Relaxed structures from a DFT study of Nb on Ge's site in GeO2 (P42/mnm)

They can include metastable forms and reference structures, such as a clean host or a free molecule. Learned potentials proposed many of the starting structures, and made any amorphous part.

A periodic cell (Ge47NbO96, charge +1), relaxed in HSE06:
144
Lattice="0 8.8155 8.5845 8.8155 0 -8.5845 0 8.8155 -8.5845" pbc="T T T"
O 7.464 7.465 -14.312
Ge 8.812 8.812 -14.306
O 7.945 5.279 -12.877
Ge 6.612 6.612 -12.877
O 5.279 7.945 -12.877
O 7.956 9.664 -12.877
Ge 6.615 11.015 -12.877
Ge 8.781 4.443 -11.427
O 7.464 7.465 -11.441
Ge 4.443 8.781 -11.427
Ge 8.812 8.812 -11.447
O 5.75 10.164 -11.446
O 7.458 11.874 -11.448
Ge 8.814 13.226 -11.449
O 7.959 5.265 -10
Ge 6.612 6.612 -10.015
O 5.265 7.959 -10
O 3.551 9.673 -10.015
O 7.958 9.667 -10.019
Ge 6.613 11.02 -10.014
O 5.272 12.38 -10.008
O 7.961 14.078 -10.017
O 7.472 3.054 -8.585
Ge 4.414 4.414 -8.593
O 5.76 5.76 -8.587
O 3.054 7.472 -8.585
O 7.464 7.464 -8.587
Ge 4.403 8.821 -8.573
Ge 8.81 8.81 -8.593
O 1.347 10.163 -8.553
O 5.752 10.17 -8.585
O 3.061 11.877 -8.553
O 7.471 11.87 -8.584
Ge 4.414 13.23 -8.576
O 5.76 14.575 -8.582
O 7.464 16.28 -8.582
Ge 8.81 17.625 -8.576
Ge 6.613 2.204 -7.155
O 5.272 3.564 -7.16
O 3.564 5.273 -7.16
O 7.961 5.263 -7.151
Ge 2.204 6.613 -7.155
Ge 6.612 6.612 -7.166
O 5.263 7.961 -7.151
O 7.952 9.66 -7.16
Ge 6.611 11.02 -7.155
O 7.959 14.08 -7.169
Ge 6.612 15.428 -7.154
O 7.958 0.852 -7.15
O 0.852 7.958 -7.15
O 3.554 9.67 -7.143
Ge 2.204 11.02 -7.124
O 5.266 12.372 -7.15
O 3.079 3.08 -5.793
O 5.75 1.348 -5.723
O 7.458 3.059 -5.721
Ge 4.445 4.445 -5.737
Ge 8.814 4.41 -5.719
O 1.348 5.75 -5.723
O 5.766 5.766 -5.723
O 3.058 7.458 -5.721
O 7.458 7.458 -5.723
Ge 4.41 8.814 -5.719
Ge 8.779 8.779 -5.737
O 1.348 10.164 -5.713
O 5.766 10.166 -5.721
O 3.06 11.876 -5.713
O 7.474 11.876 -5.723
Ge 4.412 13.227 -5.721
Ge 8.781 13.259 -5.742
O 5.759 14.575 -5.728
O 3.594 0.815 -4.292
Nb 2.205 2.205 -4.292
O 5.244 3.548 -4.292
O 0.814 3.594 -4.292
O 3.548 5.244 -4.292
O 7.957 5.267 -4.292
Ge 2.2 6.615 -4.292
Ge 6.612 6.612 -4.292
O 0.849 7.957 -4.292
O 5.267 7.957 -4.292
O 3.558 9.666 -4.292
O 7.98 9.676 -4.292
Ge 2.204 11.02 -4.292
Ge 6.609 11.024 -4.292
O 0.85 12.374 -4.292
O 5.268 12.375 -4.292
O 3.56 14.083 -4.292
Ge 2.209 15.425 -4.292
O 1.348 5.75 -2.861
O 5.766 5.766 -2.861
O 3.059 7.458 -2.864
O 7.458 7.458 -2.861
Ge 4.41 8.814 -2.865
O 1.348 10.164 -2.872
O 5.766 10.166 -2.864
O 3.06 11.876 -2.872
O 7.474 11.876 -2.861
Ge 4.412 13.227 -2.863
O 1.35 14.582 -2.864
O 5.76 14.575 -2.856
O 3.06 16.29 -2.861
O 3.079 3.08 -2.792
Ge 4.445 4.446 -2.847
Ge 8.779 8.779 -2.847
Ge 2.204 11.02 -1.46
Ge 2.204 2.204 -1.355
O 0.857 3.551 -1.431
O 3.564 5.273 -1.424
Ge 2.204 6.613 -1.429
Ge 6.612 6.612 -1.418
O 0.852 7.958 -1.434
O 5.263 7.961 -1.433
O 3.554 9.67 -1.441
O 7.952 9.66 -1.424
Ge 6.611 11.02 -1.429
O 0.854 12.37 -1.441
O 5.266 12.372 -1.434
O 3.557 14.081 -1.434
Ge 2.204 15.426 -1.429
O 0.844 16.767 -1.424
Ge 0.006 4.403 0.011
O 1.355 5.753 0
O 3.054 7.472 0.001
Ge 4.402 8.822 -0.011
O 1.347 10.163 -0.031
O 5.753 10.17 0.001
O 3.061 11.877 -0.031
Ge 0.006 13.218 -0.011
O 1.355 14.568 0.001
O 0.854 3.554 1.441
O 3.557 5.266 1.435
Ge 2.204 6.611 1.429
O 0.844 7.952 1.424
O 5.265 7.959 1.415
O 3.551 9.673 1.431
Ge 2.204 11.02 1.355
O 0.857 12.367 1.431
Ge 4.443 8.781 2.843
O 1.329 10.145 2.792
O 1.35 5.766 2.864
O 3.06 7.474 2.861
O 0.861 7.98 4.292
O 1.329 10.145 5.792

A periodic cell (Ge47NbO96, net moment 1 μB), relaxed in HSE06:
144
Lattice="0 8.8155 8.5845 8.8155 0 -8.5845 0 8.8155 -8.5845" pbc="T T T"
O 7.467 7.469 -14.304
Ge 8.784 8.847 -14.29
Ge 6.612 6.609 -12.874
O 5.266 7.964 -12.883
O 7.953 9.678 -12.864
Ge 6.612 11.02 -12.874
Ge 4.413 8.821 -11.456
Ge 8.81 13.218 -11.456
Ge 8.81 4.403 -11.435
O 7.47 7.462 -11.445
O 5.76 10.168 -11.448
O 7.463 11.871 -11.448
O 7.957 5.26 -10.008
Ge 6.611 6.615 -10.017
O 5.285 7.978 -10.033
O 3.57 9.693 -10.033
O 7.96 9.671 -10.012
Ge 6.612 11.02 -10.018
O 5.263 12.369 -10.012
O 7.938 14.061 -10.033
O 3.087 7.495 -8.717
O 7.465 3.058 -8.589
Ge 8.81 4.403 -8.581
O 5.756 5.755 -8.587
O 7.458 7.467 -8.581
Ge 4.415 8.823 -8.604
Ge 8.813 8.818 -8.581
O 5.759 10.167 -8.582
O 3.059 11.866 -8.581
O 7.464 11.872 -8.582
Ge 4.41 13.221 -8.581
Ge 8.809 13.217 -8.603
O 5.765 14.572 -8.581
O 7.938 0.878 -7.153
Ge 6.612 2.204 -7.153
O 5.285 3.53 -7.153
O 3.609 5.207 -7.153
O 7.956 5.259 -7.153
Nb 2.204 6.612 -7.153
Ge 6.606 6.612 -7.153
O 5.237 7.947 -7.153
O 0.799 8.017 -7.153
O 3.539 9.645 -7.153
O 7.959 9.672 -7.153
Ge 2.203 11.015 -7.153
Ge 6.612 11.02 -7.153
O 5.264 12.367 -7.153
O 7.986 14.092 -7.153
Ge 6.616 15.428 -7.153
O 5.758 1.351 -5.717
O 3.061 3.06 -5.719
O 7.465 3.058 -5.717
Ge 4.439 4.377 -5.705
Ge 8.81 4.403 -5.725
O 5.756 5.755 -5.719
O 7.458 7.467 -5.726
Ge 4.415 8.823 -5.703
Ge 8.813 8.818 -5.726
O 1.347 10.164 -5.719
O 5.759 10.167 -5.725
O 3.059 11.866 -5.726
O 7.464 11.872 -5.725
Ge 4.41 13.221 -5.726
Ge 8.808 13.217 -5.703
O 5.765 14.572 -5.726
O 1.321 5.729 -5.59
O 3.086 7.495 -5.59
O 3.556 0.859 -4.298
Ge 2.201 2.205 -4.289
O 5.27 3.545 -4.279
O 3.565 5.25 -4.281
O 7.957 5.26 -4.298
Ge 6.611 6.615 -4.289
O 0.842 7.974 -4.28
O 5.285 7.978 -4.274
O 3.57 9.693 -4.274
O 7.96 9.671 -4.295
Ge 2.207 11.019 -4.289
Ge 6.612 11.02 -4.289
O 0.852 12.366 -4.298
O 5.263 12.369 -4.295
O 3.556 14.075 -4.305
O 7.938 14.061 -4.274
Ge 2.204 6.612 -4.222
O 3.054 3.063 -2.861
Ge 4.405 4.41 -2.853
O 5.753 5.762 -2.861
O 7.47 7.462 -2.862
Ge 0.002 8.814 -2.853
Ge 4.413 8.821 -2.851
O 1.354 10.161 -2.861
O 5.76 10.168 -2.859
O 3.054 11.878 -2.862
O 7.463 11.871 -2.859
Ge 4.405 13.226 -2.87
O 1.347 14.571 -2.904
O 5.753 14.577 -2.862
O 3.06 16.284 -2.904
O 1.347 5.756 -2.818
O 3.06 7.468 -2.818
Ge 2.204 15.428 -1.5
Ge 2.207 2.204 -1.433
O 0.852 3.55 -1.424
O 3.556 5.26 -1.417
Ge 2.204 6.612 -1.402
Ge 6.612 6.609 -1.433
O 0.852 7.964 -1.417
O 5.266 7.964 -1.424
O 3.556 9.674 -1.424
O 7.953 9.678 -1.443
Ge 2.201 11.02 -1.433
Ge 6.612 11.02 -1.433
O 0.837 12.346 -1.448
O 5.27 12.361 -1.443
O 3.565 14.066 -1.442
O 0.842 16.789 -1.442
O 1.321 14.545 -0.132
O 1.347 1.348 -0.003
O 1.348 5.756 0.013
O 3.059 7.468 0.013
O 7.467 7.469 -0.003
Ge 4.413 8.821 0.003
Ge 8.784 8.847 -0.016
O 1.349 10.173 0.004
O 5.758 10.166 -0.005
O 3.061 11.876 -0.003
Ge 4.439 13.192 -0.017
O 0.85 3.549 1.431
O 3.557 5.259 1.431
Ge 2.204 6.612 1.431
O 0.851 7.965 1.431
O 5.267 7.965 1.431
O 3.557 9.675 1.431
Ge 2.204 11.025 1.431
O 0.869 12.395 1.431
O 1.348 5.756 2.85
O 3.059 7.468 2.85
Ge 4.413 8.821 2.859
O 1.349 10.173 2.858
Ge 2.204 6.612 4.264
O 0.852 7.964 4.28
O 0.838 12.346 4.311
Ge 0.002 8.814 5.715
O 1.353 10.161 5.723

A periodic cell (Ge47NbO96, charge +1), relaxed in DD-r2SCAN (24.9% exact exchange):
144
Lattice="0 8.7384 8.5328 8.7384 0 -8.5328 0 8.7384 -8.5328" pbc="T T T"
O 7.401 7.402 -14.226
Ge 8.734 8.735 -14.218
O 7.871 5.236 -12.798
Ge 6.553 6.554 -12.798
O 5.236 7.872 -12.798
O 7.883 9.582 -12.798
Ge 6.556 10.919 -12.798
Ge 8.701 4.406 -11.356
O 7.401 7.402 -11.371
Ge 4.405 8.702 -11.356
Ge 8.734 8.735 -11.378
O 5.697 10.072 -11.375
O 7.394 11.773 -11.379
Ge 8.736 13.11 -11.38
Ge 6.553 6.554 -9.953
O 3.518 9.59 -9.953
O 7.885 9.585 -9.958
Ge 6.555 10.923 -9.952
O 7.888 13.958 -9.956
O 7.885 5.222 -9.938
O 5.221 7.886 -9.938
O 5.229 12.269 -9.947
O 7.408 3.03 -8.532
Ge 4.375 4.375 -8.54
O 5.706 5.707 -8.534
O 3.029 7.409 -8.532
O 7.401 7.401 -8.534
Ge 4.363 8.744 -8.52
Ge 8.732 8.733 -8.54
O 1.332 10.071 -8.5
O 5.699 10.078 -8.532
O 3.036 11.775 -8.5
O 7.408 11.768 -8.531
Ge 4.375 13.114 -8.523
O 5.706 14.445 -8.529
O 7.401 16.14 -8.529
Ge 8.732 17.471 -8.523
O 7.885 0.847 -7.106
Ge 6.555 2.185 -7.111
O 5.229 3.531 -7.117
O 3.53 5.229 -7.117
O 7.888 5.219 -7.107
Ge 2.184 6.556 -7.111
Ge 6.553 6.554 -7.122
O 0.846 7.886 -7.106
O 5.219 7.889 -7.107
O 3.52 9.588 -7.099
O 7.878 9.578 -7.117
Ge 2.184 10.923 -7.079
Ge 6.552 10.923 -7.111
O 5.222 12.261 -7.106
O 7.885 13.96 -7.126
Ge 6.553 15.292 -7.11
O 3.056 3.056 -5.764
O 5.697 1.333 -5.688
O 7.394 3.035 -5.685
Ge 4.405 4.406 -5.703
Ge 8.736 4.371 -5.684
O 1.333 5.697 -5.688
O 5.712 5.713 -5.688
O 3.034 7.395 -5.685
O 7.395 7.396 -5.688
Ge 4.371 8.737 -5.684
Ge 8.702 8.703 -5.703
O 1.333 10.072 -5.677
O 5.712 10.073 -5.685
O 3.035 11.774 -5.677
O 7.41 11.775 -5.688
Ge 4.372 13.111 -5.686
Ge 8.701 13.144 -5.708
O 5.706 14.445 -5.693
O 3.565 0.804 -4.265
Nb 2.184 2.185 -4.265
O 5.198 3.513 -4.265
O 0.804 3.565 -4.265
O 3.512 5.199 -4.265
O 7.885 5.223 -4.265
Ge 2.18 6.557 -4.265
Ge 6.553 6.554 -4.265
O 0.843 7.884 -4.265
O 5.222 7.885 -4.265
O 3.523 9.584 -4.265
O 7.908 9.595 -4.265
Ge 2.184 10.923 -4.265
Ge 6.551 10.927 -4.265
O 0.845 12.262 -4.265
O 5.224 12.264 -4.265
O 3.525 13.963 -4.265
Ge 2.188 15.29 -4.265
O 1.333 10.072 -2.854
O 3.035 11.774 -2.854
O 3.056 3.056 -2.767
Ge 4.405 4.406 -2.828
O 1.333 5.697 -2.843
O 5.712 5.713 -2.843
O 3.034 7.395 -2.846
O 7.395 7.396 -2.843
Ge 4.371 8.737 -2.847
Ge 8.702 8.703 -2.828
O 5.712 10.073 -2.846
O 7.41 11.775 -2.843
Ge 4.372 13.111 -2.845
O 5.706 14.445 -2.838
O 1.334 14.451 -2.846
O 3.036 16.149 -2.843
Ge 2.184 10.923 -1.451
O 0.851 3.518 -1.42
O 3.53 5.229 -1.414
Ge 2.184 6.556 -1.42
Ge 6.553 6.554 -1.409
O 0.846 7.886 -1.425
O 5.219 7.889 -1.424
O 3.52 9.588 -1.432
O 7.878 9.578 -1.414
Ge 6.552 10.923 -1.42
O 0.848 12.259 -1.432
O 5.222 12.261 -1.425
O 3.522 13.961 -1.425
Ge 2.184 15.291 -1.42
O 0.838 16.617 -1.414
Ge 2.184 2.185 -1.343
Ge 0.005 4.364 0.012
O 1.339 5.699 0.001
O 3.029 7.409 0.001
Ge 4.363 8.744 -0.011
O 1.332 10.071 -0.031
O 5.699 10.078 0.001
O 3.036 11.775 -0.031
Ge 0.005 13.103 -0.011
O 1.339 14.438 0.001
Ge 2.184 10.923 1.345
O 0.848 3.52 1.434
O 3.522 5.222 1.427
Ge 2.184 6.552 1.422
O 0.838 7.879 1.416
O 5.221 7.886 1.407
O 3.518 9.59 1.422
O 0.851 12.257 1.422
O 1.334 5.713 2.848
O 3.036 7.411 2.845
Ge 4.405 8.702 2.825
O 1.313 10.052 2.769
O 0.856 7.909 4.267
O 1.313 10.052 5.766

A periodic cell (Ge47NbO96, net moment 1 μB), relaxed in DD-r2SCAN (24.9% exact exchange):
144
Lattice="0 8.7384 8.5328 8.7384 0 -8.5328 0 8.7384 -8.5328" pbc="T T T"
O 7.403 7.407 -14.216
Ge 8.706 8.771 -14.202
Ge 6.553 6.551 -12.796
O 5.222 7.891 -12.804
O 7.88 9.596 -12.785
Ge 6.553 10.923 -12.796
Ge 8.733 4.364 -11.366
O 7.407 7.399 -11.376
Ge 4.374 8.744 -11.386
O 5.707 10.077 -11.378
O 7.4 11.77 -11.378
Ge 8.733 13.103 -11.386
Ge 6.553 6.557 -9.956
O 5.243 7.907 -9.972
O 3.537 9.613 -9.972
O 7.888 9.589 -9.951
Ge 6.553 10.923 -9.957
O 5.219 12.258 -9.951
O 7.864 13.94 -9.972
O 7.885 5.217 -9.947
O 3.064 7.434 -8.673
Ge 4.377 8.747 -8.552
Ge 8.73 13.1 -8.552
O 7.402 3.034 -8.537
Ge 8.733 4.365 -8.529
O 5.703 5.701 -8.536
O 7.395 7.405 -8.528
Ge 8.736 8.741 -8.528
O 5.706 10.075 -8.529
O 3.035 11.766 -8.528
O 7.401 11.771 -8.529
Ge 4.371 13.106 -8.528
O 5.711 14.441 -8.528
O 7.864 0.874 -7.11
Ge 6.553 2.185 -7.11
O 5.242 3.496 -7.11
O 3.581 5.158 -7.11
O 7.884 5.215 -7.11
Nb 2.184 6.554 -7.11
Ge 6.549 6.553 -7.11
O 5.192 7.874 -7.11
O 0.788 7.95 -7.11
O 3.505 9.562 -7.11
O 7.887 9.59 -7.11
Ge 2.184 10.918 -7.11
Ge 6.553 10.923 -7.11
O 5.22 12.256 -7.11
O 7.915 13.972 -7.11
Ge 6.558 15.293 -7.11
O 5.705 1.336 -5.682
O 3.037 3.035 -5.684
O 7.402 3.034 -5.682
Ge 4.401 4.337 -5.67
Ge 8.733 4.365 -5.69
O 5.703 5.701 -5.684
O 7.395 7.405 -5.691
Ge 4.377 8.747 -5.667
Ge 8.736 8.741 -5.691
O 1.332 10.073 -5.684
O 5.706 10.075 -5.69
O 3.035 11.766 -5.691
O 7.401 11.771 -5.69
Ge 4.371 13.106 -5.691
Ge 8.73 13.1 -5.667
O 5.711 14.441 -5.691
O 1.304 5.674 -5.546
O 3.064 7.434 -5.546
O 3.522 0.853 -4.272
Ge 2.181 2.185 -4.263
O 5.226 3.512 -4.252
O 3.531 5.207 -4.253
O 7.885 5.217 -4.272
Ge 6.553 6.557 -4.263
O 0.837 7.901 -4.253
O 7.888 9.589 -4.268
Ge 2.187 10.923 -4.263
Ge 6.553 10.923 -4.262
O 0.847 12.255 -4.272
O 5.219 12.258 -4.268
O 3.522 13.955 -4.279
Ge 2.184 6.554 -4.195
O 5.243 7.907 -4.247
O 3.537 9.613 -4.247
O 7.864 13.94 -4.247
Ge 4.366 13.11 -2.852
O 1.333 14.441 -2.887
O 3.036 16.144 -2.887
O 3.029 3.039 -2.843
Ge 4.366 4.372 -2.834
O 1.333 5.702 -2.8
O 5.7 5.709 -2.843
O 3.036 7.406 -2.8
O 7.407 7.399 -2.844
Ge 0.002 8.736 -2.834
Ge 4.374 8.744 -2.833
O 1.339 10.069 -2.843
O 5.707 10.077 -2.841
O 3.029 11.777 -2.844
O 7.4 11.77 -2.841
O 5.7 14.447 -2.844
Ge 2.184 15.292 -1.492
Ge 2.187 2.185 -1.424
O 0.847 3.516 -1.415
O 3.522 5.216 -1.408
Ge 2.184 6.554 -1.392
Ge 6.553 6.551 -1.424
O 0.846 7.892 -1.408
O 5.222 7.891 -1.415
O 3.522 9.592 -1.415
O 7.88 9.596 -1.434
Ge 2.181 10.923 -1.424
Ge 6.553 10.923 -1.424
O 0.831 12.234 -1.44
O 5.226 12.25 -1.434
O 3.531 13.945 -1.433
O 0.837 16.639 -1.433
O 1.304 14.412 -0.14
O 1.332 1.334 -0.003
O 1.333 5.703 0.013
O 3.035 7.405 0.013
O 7.403 7.407 -0.003
Ge 4.373 8.743 0.004
Ge 8.706 8.771 -0.017
O 1.334 10.081 0.005
O 5.705 10.074 -0.005
O 3.037 11.774 -0.003
Ge 4.401 13.075 -0.017
O 0.845 3.515 1.423
O 3.523 5.216 1.423
Ge 2.184 6.554 1.423
O 0.846 7.892 1.423
O 5.223 7.893 1.423
O 3.523 9.593 1.423
Ge 2.185 10.928 1.423
O 0.863 12.284 1.423
O 1.333 5.703 2.833
O 3.035 7.405 2.833
Ge 4.373 8.743 2.843
O 1.334 10.081 2.841
Ge 2.184 6.554 4.239
O 0.846 7.892 4.254
O 0.831 12.234 4.286
Ge 0.002 8.736 5.681
O 1.339 10.069 5.689

A periodic cell (Ge47NbO96, net moment 1 μB), relaxed in r2SCAN:
144
Lattice="0 8.8232 8.6103 8.8232 0 -8.6103 0 8.8232 -8.6103" pbc="T T T"
O 7.475 7.476 -14.346
Ge 8.791 8.856 -14.332
Ge 6.618 6.615 -12.912
O 5.272 7.97 -12.921
O 7.958 9.688 -12.902
Ge 6.617 11.029 -12.912
Ge 8.818 4.407 -11.469
O 7.478 7.47 -11.479
Ge 4.416 8.829 -11.49
O 5.764 10.176 -11.482
O 7.47 11.882 -11.482
Ge 8.818 13.23 -11.49
O 5.291 7.985 -10.063
O 3.572 9.703 -10.063
O 7.943 14.074 -10.063
O 7.962 5.266 -10.038
Ge 6.617 6.621 -10.047
O 7.966 9.68 -10.042
Ge 6.617 11.029 -10.048
O 5.268 12.378 -10.042
O 3.09 7.502 -8.743
O 7.473 3.062 -8.615
Ge 8.818 4.407 -8.606
O 5.759 5.759 -8.613
O 7.466 7.475 -8.606
Ge 4.419 8.831 -8.629
Ge 8.821 8.826 -8.606
O 5.763 10.175 -8.607
O 3.063 11.878 -8.606
O 7.471 11.884 -8.607
Ge 4.413 13.233 -8.606
Ge 8.815 13.227 -8.629
O 5.769 14.583 -8.606
O 7.942 0.881 -7.174
Ge 6.617 2.206 -7.174
O 5.292 3.531 -7.174
O 3.614 5.209 -7.174
O 7.961 5.264 -7.174
Nb 2.205 6.618 -7.174
Ge 6.612 6.618 -7.174
O 0.797 8.026 -7.174
O 5.242 7.953 -7.174
O 3.54 9.654 -7.174
O 7.964 9.682 -7.174
Ge 2.205 11.024 -7.174
Ge 6.617 11.029 -7.174
O 5.27 12.377 -7.174
O 7.992 14.106 -7.174
Ge 6.622 15.441 -7.174
O 5.761 1.35 -5.734
O 3.064 3.064 -5.736
O 7.473 3.062 -5.734
Ge 4.444 4.38 -5.722
Ge 8.818 4.407 -5.742
O 5.759 5.759 -5.736
O 7.466 7.475 -5.743
Ge 4.419 8.831 -5.719
Ge 8.821 8.826 -5.742
O 1.347 10.171 -5.736
O 5.763 10.175 -5.741
O 3.063 11.878 -5.743
O 7.471 11.884 -5.741
Ge 4.413 13.233 -5.742
Ge 8.815 13.227 -5.719
O 5.769 14.583 -5.743
O 1.321 5.733 -5.605
O 3.09 7.502 -5.605
O 3.557 0.861 -4.311
Ge 2.202 2.207 -4.302
O 5.276 3.547 -4.291
O 3.567 5.256 -4.293
O 7.962 5.266 -4.311
Ge 6.617 6.621 -4.302
O 0.844 7.979 -4.293
O 5.291 7.984 -4.285
O 3.572 9.704 -4.285
O 7.966 9.68 -4.307
Ge 2.209 11.029 -4.302
Ge 6.617 11.029 -4.301
O 0.854 12.375 -4.311
O 5.268 12.378 -4.307
O 3.558 14.089 -4.318
O 7.943 14.074 -4.285
Ge 2.205 6.618 -4.233
O 3.057 3.067 -2.869
Ge 4.409 4.414 -2.861
O 5.756 5.766 -2.869
O 7.478 7.47 -2.87
Ge 0.002 8.821 -2.861
Ge 4.416 8.829 -2.858
O 1.353 10.169 -2.869
O 5.764 10.176 -2.867
O 3.057 11.89 -2.87
O 7.47 11.882 -2.867
Ge 4.409 13.238 -2.878
O 1.347 14.582 -2.914
O 5.756 14.589 -2.87
O 3.064 16.299 -2.914
O 1.347 5.759 -2.825
O 3.064 7.476 -2.825
O 0.838 12.355 -1.453
Ge 2.205 15.441 -1.505
Ge 2.209 2.205 -1.437
O 0.853 3.551 -1.427
O 3.558 5.265 -1.421
Ge 2.205 6.618 -1.404
Ge 6.618 6.615 -1.437
O 0.853 7.97 -1.421
O 5.272 7.97 -1.427
O 3.557 9.684 -1.427
O 7.958 9.688 -1.447
Ge 2.202 11.03 -1.437
Ge 6.617 11.029 -1.436
O 5.276 12.37 -1.447
O 3.567 14.079 -1.445
O 0.844 16.802 -1.445
O 1.321 14.556 -0.133
O 1.347 1.348 -0.002
O 1.348 5.76 0.013
O 3.063 7.475 0.013
O 7.475 7.476 -0.002
Ge 4.416 8.829 0.004
Ge 8.791 8.856 -0.016
O 1.348 10.181 0.005
O 5.761 10.174 -0.005
O 3.064 11.888 -0.002
Ge 4.444 13.203 -0.016
O 0.852 3.55 1.436
O 3.558 5.265 1.436
Ge 2.205 6.618 1.436
O 0.852 7.971 1.436
O 5.273 7.971 1.436
O 3.559 9.685 1.436
Ge 2.206 11.034 1.436
O 0.871 12.404 1.436
O 1.348 5.76 2.859
O 3.063 7.475 2.859
Ge 4.416 8.829 2.868
O 1.348 10.181 2.868
Ge 2.205 6.618 4.277
O 0.853 7.97 4.293
O 0.838 12.355 4.325
Ge 0.002 8.821 5.733
O 1.353 10.169 5.741
